DFT results

## tetragonal In2TeO6 (110) (P42/mnm)
band alignment in G0W0 (on r²SCAN's bands) results
IP (G0W0): 9.46 eV
electron affinity χ of the lowest-energy surface from G_0W_0: 6.46 eV

## tetragonal scandium cobalt silicide Sc2Co3Si5 (P4/mnc)
PBEsol results
calculated energy gap: 0.0 eV

## tetragonal Pd5GeTe2 (I4/mmm)
r²SCAN+rVV10 results
atomic volume: 19 Å^3/atom

## SiC: 4H-SiC with 1 C and 1 N added, and 2 Si removed, structure fe1861
PBEsol results
energy relative to the starting structure: -6.98 eV